DFT results

cubic perovskite SZO by HSE06 → calculated band gap 4.82 eV